Computed values

DFT (r2SCAN) predicts that YLuCu₂Te₄ in P2/m has a mean distance from the Lu site to its 6 nearest neighbours of 3.049 Å.
DFT (r2SCAN) gives LuAgSe₂ in P2/m a mean distance from the Lu site to its 6 nearest neighbours of 2.814 Å.
hybrid DFT (HSE06) predicts that lutetium hafnate in C2/m has a mean distance from the Lu site to its 6 nearest neighbours of 2.253 Å.